Simulation summary

PBE+D3(BJ) run on tetragonal silicon disulfide in I-42d, #122, (001) biaxial strain, ε = +0.75% finished: lowest Γ-point phonon frequency excluding acoustic modes (imaginary reported as negative) = 131.6 cm⁻¹